We ran r2SCAN meta-GGA on the barium gold germanide BaAuGe2 [Cmcm] and found that its Ge–Ge nearest-neighbor distance is 2.52 Å, its minimum gold–germanium bond distance d_min is 2.59 Å and its minimum barium–germanium bond distance d_min is 3.38 Å.

When RhPd5Al6 [Cmmm] is calculated with r2SCAN meta-GGA, the spectral extent of optical hyperbolicity is 0.00 eV and the interband ε2 averaged over 800–2500 nm is 12.

We ran r2SCAN+U shifted to the HSE06 gap on the calcium tantalum vanadium oxide Ca2TaVO6 [P-1] and found that its RI at 589 nm (21° from the c axis) is 2.11, its 589 nm refractive index along an indicatrix axis inclined at 49° to a is 2.14 and its 589 nm refractive index along an indicatrix axis inclined at 43° to a is 2.17.

We ran r2SCAN+rVV10 on the rubidium copper aluminum phosphide Rb2CuAlP2 [Ibam] and found that its enthalpy of formation is -0.53 eV atom⁻¹.